{"formula": "C-type O3Y2", "case": "nickel on the yttrium site (Ni_Y), charge 0, spin 1/2, on the Y site with 6 O at a mean 2.28 Å, about Ci symmetry, nucleus: Ni with 4 O at 2.00 Å, part of the defect and with the most spin", "xc": "HSE06", "remark": "transition-metal guests' couplings missed their lab check; much of the isotropic part may be the PAW potential's error; the orbital term is left out, and may be large", "isotropic ⁶¹Ni hyperfine coupling a [MHz]": 6.85}
{"formula": "β-Si3N4(10-10) with NH2 and NH coverages of 4.5 and 4.5 nm⁻²", "case": "band of the scissor of NH2 bonded to Si (4 modes per cell) at the reacting site after the step N-H* + HfCl4 → N-HfCl3* + HCl, simulation cell of 1.3 nm²", "xc": "r²SCAN+rVV10", "remark": "not checked against measurements; the product may have lower forms", "infrared intensity (per cell, field normal to the surface) [km/mol]": 50}